Simulation summary

formula	symmetry	functional	absorptive part of the interband relative permittivity at 0.5 eV	absorptive part of the interband relative permittivity at 0.75 eV	absorptive part of the interband relative permittivity at 1 eV	absorptive part of the interband relative permittivity at 1.25 eV	absorptive part of the interband relative permittivity at 1.5 eV	absorptive part of the interband relative permittivity at 2 eV
Sr3Rh4Sn4	I-43m, no. 217	r2SCAN	81	39	33	19	14	12